Calculated properties

Calculations on InGa$_{5}$Sb$_{3}$BiAs$_{2}$ (space group Pm) with r2SCAN yield an energy of mixing from InGa5Sb3As3 and InGa5Sb3Bi3 in the Pmm2 structure of 6.762 meV/atom.